DFT results

At the SCAN+rVV10 level, the (100) surface of Cd5S2Se3 [I-4m2] (6.3 Å film) shows a CBM depth below vacuum of 4.09 eV.
According to r²SCAN+D3(BJ), the As5 B1 Ga2 In2 (100) surface [I$\bar{4}$m2] (film thickness 4.0 Å) has a CBM depth below vacuum of 4.07 eV.
At the DFT-HSE06 level, the Ge1 O4 Ti1 (100) surface [C2/m] (film thickness 14.0 Å) shows a CBM depth below vacuum of 3.59 eV.
At the WC level, the Pb3 Se3 Sn1 Te1 (110) surface [P4mm] (film thickness 6.3 Å) shows a CBM depth below vacuum of 3.20 eV.